Crystal, Symmetry, Theory, Energy of formation [eV per atom], measured
Zr2Pd2Cu2GaAl, No. 115, r²SCAN, -0.59, -
MnGa2I8, C2/m, r2SCAN+U+rVV10, -0.62, -
clinopyroxene NaInGe2O6, -, r²SCAN, -1.84, -
RbNaTl4, No. 191, r²SCAN, -0.14, -
YScHf2N4, No. 74, r²SCAN, -2.02, -
CuAl2, No. 139, r²SCAN, -0.09, "CuAl2 (I4/mcm): formation enthalpy = -9.75 kcal/mol, or -0.141 eV/atom (298 K)"
Sc2Pt2Ga3Ge, No. 8, r²SCAN, -0.92, -
LuV2Al20, No. 227, r²SCAN, -0.20, -
Y3MnNi8, No. 160, r²SCAN, -0.34, -
In3Si23, No. 223, r²SCAN, 0.13, -
La4BCl4, C2/m, r2SCAN+rVV10, -1.84, -
BaCa3Ir, P63/mmc, r²SCAN, -0.20, -
CoIr5, P-62m, r²SCAN, 0.07, -
Y2CuAg, No. 123, r²SCAN, -0.27, -
Am4O3Br4, Pmm2, r2SCAN+rVV10, -2.65, -
K3Li2F6, No. 69, r²SCAN, -2.74, -
Tl2AgNbS4, Fddd, r2SCAN+rVV10, -0.69, -
Fr2UTe3, No. 12, r2SCAN+rVV10, -1.15, -
Sc6Pd2S, No. 14, r²SCAN, -0.84, -
Y2Pd3CuGe4, No. 115, r²SCAN, -0.72, -
Gd3AgO6, No. 2, r²SCAN, -2.86, -
BaAuGe2, No. 63, r²SCAN, -0.56, -
Y2SnSe, No. 166, r2SCAN+rVV10, -1.47, -
Ba2LaPd9, No. 166, r²SCAN, -0.60, -
Hf2Pd3Hg, No. 99, r²SCAN, -0.69, -
Li2Sn(BO3)2, No. 147, r2SCAN+rVV10, -2.35, -
Sc2CoGe3, No. 8, r²SCAN, -0.56, -
C10H12Nd2O14, No. 2, r2SCAN+rVV10, -1.26, -
Ba6Sr7, No. 166, r²SCAN, 0.01, -
Ti3MnRu2, No. 123, r²SCAN, -0.60, -
TaRhPt3, No. 15, r²SCAN, -0.58, -
C6H20N4Si, P-1, r2SCAN+rVV10, -0.15, -